First-principles data

Calculations on Sr2ZnWO6 (space group P21/c) with r²SCAN yield a static relative permittivity εr screening a point charge of 28.1.
Calculations on BaIr2Ga2 (space group Fddd, No. 70) with r²SCAN yield a net spin moment of 0.00 Bohr magnetons per atom.
Calculations on YMgNi (space group Cmcm, No. 63) with r²SCAN yield a crystallographic density Dx of 4.48 g/cm³, a decomposition energy ΔEd (compound minus competing phases) of -12 meV per atom, a cohesive energy Ec of 3.78 eV atom⁻¹ and an electronic density of states at the Fermi level N(EF) of 0.63 per eV per atom.
With r²SCAN, we obtain for the (110) surface of LiNiN (space group P4/mmm) a surface energy per unit area of 0.36 J m-2.
With r2SCAN+rVV10, we obtain for Ba3CaNb2O9 (space group P-3m1, No. 164) a shear modulus of elasticity of 82 GPa and a Young's modulus E of 204 GPa.
With r²SCAN, we obtain for the MgCdSn2As4 (001) surface (space group I-4, No. 82) a surface energy per unit area of 0.70 J m-2.
Calculations on Tl2CdBr2Cl2 (space group I4/mmm, No. 139) with r2SCAN+rVV10 yield an E_f of -1.15 eV atom⁻¹.
With r2SCAN+rVV10, we obtain for Sc7Cu2Te2 (space group Imm2, No. 44) a lowest energy change on exchanging the positions of two dissimilar atoms of 1.28 eV.